{"formula": "Si(110), with one F on each top Si atom", "case": "etch step (*Si)(*SiF)2SiF + HF(g) → (*SiF)2SiF2 + *SiH (HF breaking the Si-Si back bond), 1.25 nm² cell", "xc": "HSE06-D3(BJ)//r2SCAN+rVV10", "remark": "its k-points omit Γ, so the gap may be too wide", "calculated pre-reaction bandgap of the thin slab with surface states [eV]": 2.43, "highest occupied level of the slab relative to the vacuum level before reaction [eV]": -7.38, "lowest unoccupied orbital energy of the initial slab on the absolute vacuum scale [eV]": -4.95, "calculated Eg of the thin slab at the TS, surface states included [eV]": 2.45, "calculated HOMO–LUMO gap of the thin slab with the reaction products adsorbed, including surface states [eV]": 2.47}
{"formula": "α-cristobalite SiO2(101) with 4.9 single silanols per nm²", "case": "etch step (*O)GeF3 + HF(g) → *OH + GeF4(g) (HF breaking the last Ge-O back bond; once the site has reacted with 2 HF; Ge in place of the reacting Si atom; the site also has a dative bond to *OH), 1.63 nm² cell", "xc": "HSE06-D3(BJ)//r2SCAN+rVV10", "remark": "the reference surface relaxed to a lower form; the saddle covers only part of the step", "calculated Eg of the thin slab at the TS, surface states included [eV]": 7.09}